Formula	Case	Method	Remark	Result
iPrOH adsorbed on hydroxylated monoclinic HfO2(-111), with 2.3 terminal OH and 2.3 bridging OH per nm²	not dissociated, surface concentration 0.76E14 cm-2	rev-vdW-DF2//r2SCAN+rVV10	not checked against measurements	adsorption energy (negative if bound) -1.34 eV
SiF4 on Si-terminated tetragonal WSi2(112)	-	rev-vdW-DF2	this method missed its lab check	adsorption energy E_ads (negative = bound) -0.21 eV; formation energy E_f with respect to gaseous HF, SiH4 and H2 -5.37 eV
Mo((CH3)3CN)2(N(CH3)2)2 adsorbed on Mo(110) precovered with 4.6 H per nm²	supercell area of 1.75 nm²	r2SCAN+rVV10//rev-vdW-DF2	the same calculation in rev-vdW-DF2 missed its lab check on clean surfaces	adsorption energy E_ads (negative = bound) -5.23 eV; adsorption energy difference from the bare surface (positive if weaker) 0.04 eV
PH3 adsorbed on the Cu (111) facet	-	optB88-vdW//rev-vdW-DF2	the same calculation in rev-vdW-DF2 missed its lab check	adsorption energy E_ads (negative = bound) -0.78 eV
EtOH adsorbed on bare TiN(111), ending in Ti	coverage 1.08 per nm², intact	rev-vdW-DF2	the same calculation in r2SCAN+rVV10 missed its lab check; at best metastable, as a reacted form is lower in r2SCAN+rVV10	adsorption energy (negative if bound) -1.14 eV
atomic Cl adsorbed on bare In0.5Ga0.5As(110)	coverage 0.69 per nm²	r2SCAN+rVV10	this method missed its lab check; the alloy is an ordered stand-in	adsorption energy (negative if bound) -2.69 eV; adsorption energy per half Cl2 molecule consumed, free Cl2 as reference -1.38 eV
N2 adsorbed on Rh(211)	-	r2SCAN+rVV10//rev-vdW-DF2	the same calculation in rev-vdW-DF2 missed its lab check; the slab's lower magnetic state isn't used	adsorption energy E_ads (negative = bound) -0.94 eV; formation energy ΔEf with respect to gaseous NH3 and H2 1.05 eV
Cu(hfac)(vtms) adsorbed on Al-terminated θ-CuAl2(001) precovered with 5.5 CH3 per nm²	1.83 nm² cell, hfac: hexafluoroacetylacetonate, vtms: vinyltrimethylsilane, SiC5H12	rev-vdW-DF2	this method missed its lab check on clean surfaces; the surface itself rearranges; the layer rearranges into a higher form than its reference, and a lower one may exist; it may split as it lands	adsorption energy E_ads (negative = bound) -2.16 eV; adsorption energy difference from the bare surface (positive if weaker) 1.19 eV
AlMe2Cl adsorbed on α-cristobalite SiO2(101) with 4.9 Cl per nm²	coverage 0.61 per nm², intact	RPBE-D3//r2SCAN+rVV10	not checked against measurements; counts from the monomer, though the vapour can be largely dimers; at best metastable, as a reacted form is lower in r2SCAN+rVV10	adsorption energy (negative if bound) -0.34 eV
NHNH adsorbed on the Ir (111) facet	-	optB88-vdW//rev-vdW-DF2	the same calculation in rev-vdW-DF2 missed its lab check	adsorption energy E_ads (negative = bound) -2.06 eV; formation energy ΔEf with respect to gaseous NH3 and H2 1.11 eV
H2 adsorbed on Ru(0001) precovered with 2.5 acac per nm²	1.59 nm² cell, acac: acetylacetonate	RPBE//rev-vdW-DF2	the same calculation in rev-vdW-DF2 missed its lab check on clean surfaces	adsorption energy E_ads (negative = bound) -0.47 eV
Cl2 adsorbed on a free monolayer of MoS2	coverage 0.72 per nm², intact	r2SCAN+rVV10 in VASP	not checked against measurements	adsorption energy (negative if bound) -0.26 eV
Ge(100)-(2×1) with one Cl on each dimer atom and adsorbed PH3	not dissociated, surface concentration 0.78E14 cm-2	rev-vdW-DF2//r2SCAN+rVV10	not checked against measurements	adsorption energy (negative if bound) -0.14 eV
AlMe3 adsorbed on GaN(0001), with three Cl for every four top Ga atoms	not dissociated, surface concentration 0.95E14 cm-2	rev-vdW-DF2//r2SCAN+rVV10	not checked against measurements; the slab has an unscreened polarization field; counts from the monomer, though the vapour can be largely dimers; at best metastable, as a reacted form is lower in r2SCAN+rVV10; a bond of the surface opens	adsorption energy (negative if bound) -0.66 eV
AlMe2Cl on the 2×1-reconstructed Si(100) surface, F-terminated with one F on each dimer atom	not dissociated, surface concentration 0.85E14 cm-2	rev-vdW-DF2//r2SCAN+rVV10	not checked against measurements; counts from the monomer, though the vapour can be largely dimers; at best metastable, as a reacted form is lower in r2SCAN+rVV10	adsorption energy (negative if bound) -0.77 eV
SiMe2(NMe2)2 adsorbed on bare Cu2O(111)	coverage 0.81 per nm², intact	rev-vdW-DF2//r2SCAN+rVV10	not checked against measurements; the surface is metastable, as it has a lower form	adsorption energy (negative if bound) -1.61 eV